DFT-r2SCAN gives intergranular diffusion of Re along the Σ9 (114)[1-10] symmetric tilt boundary in bcc Mo (remark: this method missed its lab check) a migration barrier of the Re interstitial or interstitialcy (along [1-10]) of 1.05 eV and a migration barrier of the Re interstitial or interstitialcy (along [22-1]) of 1.23 eV.
DFT-PBEsol predicts that Re diffusion along the Σ7 (21-30)[0001] symmetric tilt grain boundary in hcp Ru (remark: the same calculation in r2SCAN missed its lab check; may depend on the cell's width) has a migration barrier of the Re interstitial or interstitialcy (along [4-510]) of 3.83 eV.